crystal, symmetry, method, result, experiment
caesium dichlorobromide (CsBrCl2), No. 166, r2SCAN+rVV10, density 3.70 g/cm3; decomposition energy ΔE_d (compound minus competing phases) -59 meV/atom; cohesive energy 2.56 eV per atom, -
SrCdAsH, No. 129, r²SCAN, density 5.49 g/cm3; decomposition energy ΔE_d (compound minus competing phases) 37 meV/atom; cohesive energy 2.75 eV per atom, -
Li3Sr2I7, No. 12, r2SCAN+rVV10, density 4.58 g/cm3; decomposition energy ΔE_d (compound minus competing phases) -3 meV/atom; cohesive energy 3.24 eV per atom, -
PaO(IO4), P21, r²SCAN, density 7.53 g/cm3; decomposition energy ΔE_d (compound minus competing phases) 17 meV/atom; cohesive energy 5.15 eV per atom, -
TcRh2, No. 187, GGA-PBEsol, density 12.30 g/cm3; density of states at the Fermi level 0.97 per eV per atom, -
SrGeN2, No. 19, r²SCAN, density 5.46 g/cm3; cohesive energy 4.53 eV per atom, -
TlYSe2, No. 160, r2SCAN+rVV10, density 6.52 g/cm3; decomposition energy ΔE_d (compound minus competing phases) 20 meV/atom; cohesive energy 4.61 eV per atom, TlYSe2 (monoclinic): density = 6.34 g/cm³ (X-ray)
tantalum dioxide fluoride (TaO2F), No. 123, r2SCAN+rVV10, density 6.41 g/cm3; decomposition energy ΔE_d (compound minus competing phases) 146 meV/atom; cohesive energy 6.86 eV per atom, -